DFT (PBEsol) run on InGaAl2Se6 (indium gallium aluminum selenide) (P1) finished: avg. distance from In to its 4 NNs = 2.603 Å